First-principles data

HSE predicts that In on P's site near the interface of Al2O3 on In-terminated InP(001) (1.1 Å into the InP from interface 2, the lower cation-terminated (001) face of InP against Al2O3, at a site bonded to 4 In) (remark: one site in one model; includes a wider rearrangement of the stack; this method missed its lab check; includes rebonding) has a mass-weighted displacement ΔQ between the charge states (+4/+2) of 17.7 amu^½ Å.
r²SCAN gives N on P's site at the P core of the 30° Shockley partial in InP (F-43m) (Burgers vector 1/6⟨112⟩, line along ⟨110⟩, glide plane (111), core structure: glide set, with its core atoms paired along the line, one defect per 16.7 Å of line) (remark: this method missed its lab check in Si) a binding energy to the dislocation (positive if they attract, Fermi level 0.49 eV above the valence band) of 0.49 eV and a binding energy to the dislocation (positive if they attract, Fermi level 0.99 eV above the valence band) of 0.49 eV.
DD-r2SCAN predicts that S on Si's site next to Se on Si's site in diamond cubic Si (Fd-3m) (net spin 1 μB at charge +1 and 0 μB at charge 0) (remark: depends on the cell's size) has a transition level above valence band (+1/0) of 0.97 eV and a transition level below conduction band (+1/0) of 0.18 eV.
r²SCAN predicts that an O atom (bonded to 3 Ga; 2.56 Å from the defect) (the lower in shift of 2 such) at an O vacancy holding one H (charge +1; as H on metal; the missing O was bonded to 3 Ga; nearest metals Ga at 1.7 Å, Ga at 2.1 Å, Ga at 2.3 Å, Ga at 3.3 Å and Ga at 3.3 Å) in a-Ga2O3 (remark: not checked against measurements; a learned potential made the glass; without the cell's charged background, about 0.2 eV higher per unit of positive charge; with the core hole its sign may differ) has an initial-state O 1s binding-energy shift (relative to its element's mean in the defect-free film) of -0.19 eV and an initial-state O 1s binding-energy shift (relative to the same atom without the defect) of -0.04 eV.
DD-PBE0 on HSE06 geometries predicts that the Ir_Al defect in α-alumina (#167) (charge +1, spin 1/2, about C3 symmetry, nucleus: Ir with 6 O at 1.97 to 1.99 Å, part of the defect and with the most spin) has a net spin on the atom (in its Voronoi cell) of 0.739 electrons.
PBEsol on HSE06 geometries gives an Al_Y-Hf_Y pair in cubic yttrium oxide (charge 0, spin 1/2, on the Y site with 6 O at a mean 2.28 Å and the Y site with 6 O at a mean 2.28 Å, about C1 symmetry, nucleus: Y with 6 O at 2.24 to 2.38 Å, 3.79 Å from the atom with the most spin) (remark: hardly checked against measurements for such a metal; the orbital term is left out, and may be large; the isotropic part lacks core polarization) an isotropic ⁸⁹Y hyperfine coupling a of -18.2 MHz and an axial ⁸⁹Y hyperfine coupling b (A∥ = a + 2b) of -2.04 MHz.
r²SCAN gives a Zn atom (bonded to 4 O; 3.30 Å from the defect) at an O vacancy (charge 0; the missing O was bonded to 2 In and 1 Ga; nearest metals In at 1.6 Å, Ga at 1.7 Å, In at 2.4 Å, Zn at 3.3 Å and In at 3.6 Å) in amorphous phase of In-Ga-Zn-O with 5:1:6 cation stoichiometry (remark: not checked against measurements; a learned potential made the glass; it may ionize in a larger cell; with the core hole its sign may differ) an initial-state Zn 1s binding-energy shift (relative to its element's mean in the defect-free film) of -0.02 eV and an initial-state Zn 1s binding-energy shift (relative to the same atom without the defect) of -0.08 eV.
PBE0-D3(BJ)/SMD//B3LYP-D4 gives the aqueous Si-Si cleavage reaction between HF and the Si(SiH3)(OH)2-SiH3 cluster model of silicon (1 further explicit water, [etchant] = 1 M, associative path, not the lowest found) (remark: this method missed its lab check) a Gibbs energy barrier at 25 °C (largest rise from the reactants or any minimum reached first) of 101.8 kJ/mol.
r2SCAN on HSE06 geometries gives a Ge_La-v_O pair in hexagonal lanthanum oxide (charge 0, spin 1/2, on the O site with 4 La at a mean 2.39 Å, about Cs symmetry, nucleus: La with 7 O at 2.34 to 2.94 Å, 3.89 Å from the atom with the most spin, mean of 2 alike) (remark: this charge is never the stable one) a net spin on the atom (in its Voronoi cell) of 0.015 electrons.
r2SCAN+rVV10 predicts that the band of the C-C stretch of CH bonded to two C and Ru (mixed with the bend of CH bonded to two C and Ru; the 3rd highest in wavenumber of 3 such; one mode per cell) at the reacting site before the step C5H5* → C5H4* + H* (earlier: Cp is adsorbed alone) on bare (0001)-oriented Ru (cell covering 1.0 square nanometres) (remark: not checked against measurements) has an infrared intensity (per cell, field normal to the surface) of 0.0 km/mol.
r2SCAN+rVV10 predicts that Co_2/α-MoO3(010) (clean surface) (minimum-energy configuration found, non-reacted with the surface) (remark: this method missed its lab check; may include a change of the surface itself; an atom lies within the surface; the reference is hcp Co, though this method puts fcc lower) has an energy per atom relative to the bulk metal of 0.92 eV.
r2SCAN+rVV10 predicts that the etch step (*Ge)(*GeH)2Ge• + CH3F(g) → (*Ge)(*GeH)2GeF + CH3(g) (the dangling bond taking F from CH3F) on (110) surface of germanium with every outermost atom terminated by a single hydrogen atom (computational cell spanning 1.36 nm² in the surface plane) (remark: this method missed its lab check on barriers; semilocal DFT tends to lower or remove radicals' barriers) has an activation barrier (from the adsorbed state) of 0.98 eV, a transition-state energy (relative to the separated reactants) of 0.80 eV, a reverse barrier (from the adsorbed products) of 1.03 eV and an overall barrier (largest rise from any state to a later one, desorption included) of 0.98 eV.
ωB97M-V//ωB97X-D3(BJ) gives the precursor complex for the gas-phase NbCl5 + SiHCl → Nb(SiHCl2)Cl4 insertion (spin multiplicity 1) (remark: not checked against measurements) an enthalpy at 298 K relative to the separated reactants of -101.1 kJ/mol.
HSE gives a B_Al-Sc_Al pair in wurtzite aluminum nitride (charge -1, spin 1/2, about C1 symmetry, nucleus: Al with 4 N at 1.88 to 1.90 Å, 5.31 Å from the atom with the most spin) (remark: the isotropic part lacks core polarization) an isotropic ²⁷Al hyperfine coupling a of 53.4 MHz and an axial ²⁷Al hyperfine coupling b (A∥ = a + 2b) of 2.14 MHz.
DD-PBE0 on HSE06 geometries gives the W_Sn defect in tetragonal rutile tin dioxide (charge +1, spin 1/2, about D2h symmetry, nucleus: O with 3 Sn at 2.05 to 2.06 Å, 4.98 Å from the atom with the most spin, mean of 4 alike) (remark: sensitive to the k-mesh; rough, as it's sensitive to the k-mesh) an isotropic ¹⁷O hyperfine coupling a of -0.79 MHz and an axial ¹⁷O hyperfine coupling b (A∥ = a + 2b) of -0.56 MHz.
r2SCAN molecular dynamics gives the recoil ejection of SiO(CH3) from the surface of α-cristobalite SiO2(101) surface carrying 4.9 OCH3 per nm² (31.68 eV center-of-mass recoil of SiO(CH3) along the outward normal, with its Si atom 3.33 Å below the highest atom and 3 Si-O bonds to the substrate, cell area 1.63 nm², T = 0 K, one trajectory) a largest displacement in the slab (as the SiO(CH3) comes clear) of 0.89 Å.
TASK predicts that an N vacancy near the interface of SiO2 on Si3N4 (1.1 Å into the amorphous SiO2 from interface 1, at a site bonded to 3 Si) (remark: one site in one model; the defect moves or rebonds away from this site; its rebonding leaves an atom further out short of a bond; not converged with the cell's size; the same calculation in HSE06 missed its lab check) has an effective correlation energy U (charge 0) of 1.27 eV.
harmonic transition-state theory on rev-vdW-DF2 predicts that the reaction SiH2Cl2* → SiHCl2* + H* on Si-terminated TaSi2(10-12) precovered with 3.9 N(CH3)2 per nm² (1.53 nm² of surface per periodic cell) (remark: this method missed its lab check on clean surfaces' barriers; the layer rearranges into a higher form than its reference, and a lower one may exist; getting through the layer probably has a higher barrier) has a log10 of the reaction probability per collision from the gas (300 °C, if the layer doesn't block it) of -3.0.
r²SCAN gives Pt diffusion via vacancies in rhodium silicide (RhSi) (#62) (Rh sublattice, paired with V_Rh, lattice parameters b < a < c) (remark: not checked against measurements; activation energies built on it missed their lab check) a migration barrier (along [010]) of 3.06 eV, a upper bound on the migration barrier (within the (001) plane) of 3.09 eV, a upper bound on the migration barrier (in all three dimensions) of 3.51 eV and a top of the highest hop in which the guest moves (above the lowest guest-vacancy pair) of 3.06 eV.
HSE predicts that a Sc_Si-Si_C pair in 4H-silicon carbide (ground-state structure at each charge state q) (remark: its two charges lie on unlike sites or axes; a charge isn't stable at this strain; not checked against measurements) has a transition level above the valence band top at a hydrostatic volume change of -1.5% (+3/+1) of 1.028 eV, a transition level above the valence band top at a hydrostatic volume change of +1.5% (+3/+1) of 0.876 eV, a transition level above the valence band top at +2% biaxial strain in the (001) plane (+3/+1) of 0.624 eV and a transition level above the valence band top at +1% strain under uniaxial stress along [100] in the most favourable orientation (+3/+1) of 0.838 eV.
r2SCAN+rVV10 gives the etch step (*N)3Si(NH2) + HCl(g) → (*N)2SiCl(NH2) + *NH (HCl breaking the Si-N back bond) on β-phase Si3N4 (10-10) surface functionalized with NH2 at 4.5 groups/nm² and NH at 4.5 groups/nm² (computational cell spanning 1.32 nm² in the surface plane) (remark: not checked against measurements) a reaction energy (from the separated reactants to the product) of 0.46 eV and a reaction energy (from the separated reactants to the product, at the best site found) of 0.34 eV.
r²SCAN gives an O atom (bonded to 2 In and 1 Ga; 1.76 Å from the defect) at interstitial H (charge +1; as a hydroxyl; nearest metals Zn at 2.3 Å, Zn at 2.5 Å, Ga at 2.7 Å, Ga at 3.0 Å and In at 3.0 Å) in amorphous InGaZnO4 (cooled at 270 K/ps) (remark: such values missed their lab check; a learned potential made the glass) a quadrupole coupling C_Q of ¹⁷O of 4.10 MHz and a field-gradient asymmetry η of 0.65.
LAK with a full core hole on r2SCAN geometries predicts that an O atom (neighbours Zn at 1.97 Å (which has 4 O), Zn at 2.07 Å (5 O), In at 2.13 Å (6 O), In at 2.29 Å (6 O)) in amorphous phase of In-Ga-Zn-O with 1:1:2 cation stoichiometry (sample 8, generated by quenching, no defect introduced, smeared by 1 eV, energy axis anchored to the peak position measured for ZnO) (remark: not checked against measurements; a learned potential made the glass) has a peak cross-section of the O K-edge absorption (1st of 3 peaks) of 1.12 Mb, a peak cross-section of the O K-edge absorption (2nd of 3 peaks) of 0.76 Mb and a peak cross-section of the O K-edge absorption (3rd of 3 peaks) of 0.39 Mb.
harmonic transition-state theory on RPBE//rev-vdW-DF2 predicts that the reaction ZrBr4* + H* → ZrBr3* + HBr* on Al-terminated D023-ZrAl3(110) (remark: the path's real top is probably higher; only an estimate, as no saddle converged) has a log10 of the forward rate constant in s⁻¹ (200 °C, per site at unit coverages) of -7.2, a log10 of the forward rate constant in s⁻¹ (300 °C, per site at unit coverages) of -3.3, a log10 of the forward rate constant in s⁻¹ (400 °C, per site at unit coverages) of -0.6 and a log10 of the backward rate constant in s⁻¹ (300 °C, per site at unit coverages) of 12.4.